- Nb$_5$Mo$_4$ in I4/mmm, (110) slab, 13.6 Å thick film: HSE WF 4.60 eV
- fergusonite gadolinium tantalate in C2/c, (110) slab, 4.8 Å thick film: HSEsol EA 1.05 eV
- CuIn$_2$PSe$_2$ in I-4m2, (100) slab, 6.2 Å thick film: HSE12 EA 4.52 eV
- Nb$_2$VS$_6$ in Cm: r2SCAN+rVV10 (remark: doubtful: it includes the strain energy of another functional's geometry) energy of mixing ΔE$_{mix}$ (reference states: NbS$_2$ and VS$_2$, both in space group R3m) -7.739 meV per atom
- A15 Mo3Sn in Pm-3n, La substituting for Mo, 4.17% La: DFT-LDA N(E) within ~0.4 eV of E$_F$ 0.584 states/eV per atom
- Cs$_2$AuBr$_7$ in I4/mmm, (100) slab, 11.9 Å thick film: BLYP (remark: doubtful: it includes the strain energy of another functional's geometry) surface energy 0.08 J/m²
- Y4ScAg5 in P4/mmm: PET-OMAD-S (machine-learned potential) bulk modulus K 71 GPa
- La$_3$Ru$_2$ in R-3c, Sr atom occupying a La lattice site, 1 of 18 replaced: GGA-PBEsol N(E) within ~0.4 eV of E$_F$ 0.694 states/eV per atom
- Co$_2$AlSi$_2$ in P-3m1: r2SCAN+SOC N(E) within ~0.4 eV of E$_F$ 0.336 states/eV per atom
- Y$_2$In$_2$SeS$_5$ in Cm: AK13 harmonic mean of the directional hole effective masses 1.492 m₀
- zinc silicate phase II, Be atom occupying a Si lattice site, 1 of 6 replaced: r²SCAN substitution energy E$_{sub}$ 5.96 eV
- Ta3AlC2 in P63/mmc: vdW-DF3-opt1 N(E) within ~0.4 eV of E$_F$ 0.199 states/eV per atom